Calculated properties

a mean-field microkinetic model on r2SCAN+rVV10//rev-vdW-DF2 (worse than guessing on published processes) predicts that thermal ALD of Ir on Ir(111) from Ir(CH2CHCHCH2)Cp, then CH3CH2I, then H2 (doses: 10 Pa for 2 s then 100 Pa for 10 s then 100 Pa for 10 s, with 5 s purges) (remark: this model missed its lab check; the model has no sink for the precursor's carbon, so any that stays limits growth; self-limited growth) has a net number of Ir atoms deposited per unit area per cycle at 300 °C of 1.7 atoms/nm² and a net number of Ir atoms deposited per unit area per cycle at 400 °C of 1.9 atoms/nm².
a mean-field microkinetic model on RPBE//rev-vdW-DF2 (worse than guessing on published processes) predicts that thermal ALD of IrSi on Si-terminated IrSi(011) (axes b < a < c) from IrH(PF3)4, then SiH3CH3 (doses: 10 Pa for 2 s then 100 Pa for 10 s, with 5 s purges) (remark: this model missed its lab check; growth from the precursor alone may be false; no growth of IrSi; that may be false, as this functional puts deposition too far uphill) has a net number of Ir atoms deposited per unit area per cycle at 400 °C of 0.00 atoms/nm² and a net number of Si atoms deposited per unit area per cycle at 400 °C of 0.00 atoms/nm².